DFT results

With rev-vdW-DF2, we obtain for Pd substituting for one Si atom at a depth of 4.2 Å in Si-terminated RhSi(011) (MnP structure) (lattice parameters b < a < c) a z(Pd) − z(top atoms of clean surface) of -4.22 Å, an off-site relaxation distance of palladium of 0.24 Å, a nearest Pd–Si separation of 2.43 Å, a nearest Pd–Rh separation of 2.60 Å, an AIM atomic charge q_Pd of -0.42 e and a maximum displacement of the host atoms of 0.38 Å.

Calculations on Pd in place of one Si atom 1.9 Å below the Si-terminated PtSi(011) surface (axes b < a < c) with rev-vdW-DF2 yield a z(Pd) − z(top atoms of clean surface) of -2.05 Å, an off-site relaxation distance of palladium of 0.29 Å, a nearest Pd–Si separation of 2.38 Å, a nearest Pd–Pt separation of 2.66 Å, an AIM atomic charge q_Pd of -0.32 e and a maximum displacement of the host atoms of 0.54 Å.